MACE-MPA-0 (machine-learned potential) predicts that the (1 0 0) surface plane of tetragonal CdHg₄Se₂Te₃ (space group I4̄m2) (6.8 Å film) has a surface energy per unit area of 0.12 J/m2.

HSE06 hybrid DFT predicts that the (10-10) surface of Cs3ClBr2 (space group P-3m1) (17.4 Å film) has a surface energy per unit area of 0.22 J/m2.

DFT (PBEsol) gives the (100) surface of FrAuSe (space group Cmcm) (10.9 Å film) a surface energy per unit area of 0.14 J/m2.

PET-OMAD-S (machine-learned potential) gives the (1 0 1) surface plane of tetragonal tungsten digermanide (space group I4/mmm) (9.2 Å film) a surface energy per unit area of 1.75 J/m2.

PET-OMat-S (machine-learned potential) predicts that the (100) surface of V3Ga2 (space group P4/mbm) (6.5 Å film) has a surface energy per unit area of 2.29 J/m2.

DFT (PBEsol) gives the (001) surface of MgLa3Al (space group Cmcm) (8.2 Å film) a surface energy per unit area of 0.86 J/m2.

HSE12 predicts that the (1 0 0) surface plane of monoclinic SnTaO₃ (space group C2) (10.3 Å film) (remark: doubtful: it includes the strain energy of another functional's geometry) has a surface energy per unit area of 0.67 J/m2.

DFT-LDA gives the (0 1 0) surface plane of orthorhombic CaIr₂B₂ (space group Fddd) (6.9 Å film) (remark: doubtful: it includes the strain energy of another functional's geometry) a surface energy per unit area of 2.24 J/m2.

DFT-LDA gives the (100) surface of Ir2Si (space group Pnma) (10.5 Å film) (remark: doubtful: it includes the strain energy of another functional's geometry) a surface energy per unit area of 3.15 J/m2.

HSE06 hybrid DFT gives the (0001) surface plane of trigonal Ti₆Bi₂N (space group P3̄m1) (4.8 Å film) (remark: doubtful: it includes the strain energy of another functional's geometry) a surface energy per unit area of 1.50 J/m2.

SOGGA predicts that the (1 0 0) surface plane of tetragonal Li₂BaSiTe₄ (space group I4̄2m) (3.7 Å film) (remark: doubtful: it includes the strain energy of another functional's geometry) has a surface energy per unit area of 0.36 J/m2.

SevenNet-l3i5 (machine-learned potential) gives the (0 1 0) surface plane of orthorhombic BeCdSe₂ (space group Pmc2₁) (20.9 Å film) a surface energy per unit area of 0.34 J/m2.

HSE06 hybrid DFT gives the (1 1 0) surface plane of tetragonal WCrB₂ (space group I4₁md) (4.3 Å film) (remark: doubtful: it includes the strain energy of another functional's geometry) a surface energy per unit area of 2.92 J/m2.

PET-OMat-S (machine-learned potential) predicts that the (1 1 0) surface plane of cubic ScNi₂Ga (space group Fm3̄m) (10.5 Å film) has a surface energy per unit area of 1.29 J/m2.

PET-OMat-S (machine-learned potential) predicts that the (1 0 0) surface plane of orthorhombic Sc₂Se (space group Pnma) (7.2 Å film) has a surface energy per unit area of 0.81 J/m2.

DFT (PBEsol) predicts that the (100) surface of BaAg2Ge2 (space group I4/mmm) (6.8 Å film) has a surface energy per unit area of 0.90 J/m2.

PET-MAD-S 1.6 (machine-learned potential) predicts that the (110) surface of Pt8Pd (space group I4/mmm) (5.9 Å film) has a surface energy per unit area of 1.91 J/m2.

DFT (PBEsol) predicts that the (100) surface of Hf5In2 (space group C2/m) (12.6 Å film) has a surface energy per unit area of 2.02 J/m2.

r²SCAN+SOC predicts that the (1 0 0) surface plane of monoclinic MoIr₄Cu₃Al₄ (space group C2) (12.2 Å film) (remark: doubtful: it includes the strain energy of another functional's geometry) has a surface energy per unit area of 2.27 J/m2.

r2SCAN meta-GGA predicts that the (0 1 0) surface plane of orthorhombic Rb₂AgNbS₄ (space group Fddd) (10.1 Å film) has a surface energy per unit area of 0.25 J/m2.

r²SCAN+rVV10 predicts that the (100) surface of MnAl3 (space group P42/mnm) (12.4 Å film) (remark: doubtful: it includes the strain energy of another functional's geometry) has a surface energy per unit area of 1.78 J/m2.

r²SCAN+D3(BJ)-ATM gives the (1 0 0) surface plane of tetragonal ScAsS (space group P4/nmm) (5.5 Å film) a surface energy per unit area of 1.40 J/m2.

MEAM (force field) gives the (100) surface of Co4Ni (space group C2/m) (7.1 Å film) a surface energy per unit area of 2.00 J/m2.

DFT (PBEsol) gives the (0 1 0) surface plane of monoclinic LaCu₂F₆ (space group C2/m) (6.1 Å film) a surface energy per unit area of 0.39 J/m2.